Simulation summary

A neutral Pt vacancy (site 4 of 4) in Pt9CuIn2 (P4/mmm) (24-atom cell) was studied in r2SCAN, where its mean radial displacement of the defect's first coordination shell (positive outward) equals -0.036 angstrom and its maximum atomic displacement in the host lattice equals 0.172 angstrom.
A neutral vacancy on the Se sublattice (next to 3 Ag and 1 Sn) in Ag$_2$Se$_3$Sn (Cm) (36-atom simulation cell) was studied in r2SCAN, where its mean radial displacement of the defect's first coordination shell (positive outward) equals 0.129 angstrom and its maximum atomic displacement in the host lattice equals 0.886 angstrom.
Neutral antisite Cr on the Al sublattice in AlCr (Fd$\bar{3}$m) (32-atom simulation cell) was studied in r2SCAN (remark: doubtful), where its mean radial displacement of the defect's first coordination shell (positive outward) equals -0.055 angstrom and its maximum atomic displacement in the host lattice equals 0.080 angstrom.
A neutral Se vacancy (next to 1 Hg and 3 Zn) in CdHgZn2Se4 (P1) (32-atom cell) was studied in r2SCAN, where its mean radial displacement of the defect's first coordination shell (positive outward) equals -0.075 angstrom and its maximum atomic displacement in the host lattice equals 1.867 angstrom.
Within r2SCAN, a neutral Co vacancy (site 3 of 3) in Co7Pd (P-6m2) (24-atom cell) is found to have a mean radial displacement of the defect's first coordination shell (positive outward) of -0.019 angstrom and a maximum atomic displacement in the host lattice of 0.131 angstrom.
Within r2SCAN, a neutral Ba vacancy (next to 6 S) in Ba3OS2 (P-3m1) (24-atom cell) is found to have a mean radial displacement of the defect's first coordination shell (positive outward) of 0.146 angstrom and a maximum atomic displacement in the host lattice of 0.146 angstrom.
Within r2SCAN, neutral antisite Ag on the Te sublattice in Ag$_2$S$_2$SnTe$_2$Zn (Fmm2) (32-atom simulation cell) is found to have a mean radial displacement of the defect's first coordination shell (positive outward) of 0.004 angstrom and a maximum atomic displacement in the host lattice of 0.439 angstrom.
Within r2SCAN, a neutral vacancy on the Ta sublattice (15-fold site) in Al$_3$Ta$_4$ (P6/mmm) (28-atom simulation cell) is found to have a mean radial displacement of the defect's first coordination shell (positive outward) of 0.004 angstrom and a maximum atomic displacement in the host lattice of 0.072 angstrom.
Neutral antisite Zn on the Mg sublattice in MgZn$_4$ (C2/m) (30-atom simulation cell) was studied in r2SCAN, where its mean radial displacement of the defect's first coordination shell (positive outward) equals -0.073 angstrom and its maximum atomic displacement in the host lattice equals 0.133 angstrom.
A neutral vacancy on the As sublattice (site 2 of 2) in As$_3$TeY$_4$ (P6$_3$/mmc) (48-atom simulation cell) was studied in r2SCAN, where its mean radial displacement of the defect's first coordination shell (positive outward) equals 0.046 angstrom and its maximum atomic displacement in the host lattice equals 0.071 angstrom.
Within r2SCAN, neutral antisite Al on the Sc sublattice (site 1 of 4) in Al$_3$N$_8$Sc$_5$ (P4mm) (32-atom simulation cell) is found to have a mean radial displacement of the defect's first coordination shell (positive outward) of -0.055 angstrom and a maximum atomic displacement in the host lattice of 0.078 angstrom.
A neutral Sb-on-Sr antisite in Sr2ScSbO6 (I4/m) (30-atom cell) was studied in r2SCAN, where its mean radial displacement of the defect's first coordination shell (positive outward) equals 0.042 angstrom and its maximum atomic displacement in the host lattice equals 0.328 angstrom.